| crystal | case | method | remark | a-axis length [angstrom] |
|---|---|---|---|---|
| cubic rocksalt (B1) AlN with strontium and silicon substituting 8.33% and 8.33% of the cations, respectively | unstressed, disorder represented by a single Al40Sr4Si4N48 quasirandom cell | r2SCAN+rVV10 | not checked against measurements | 4.183 |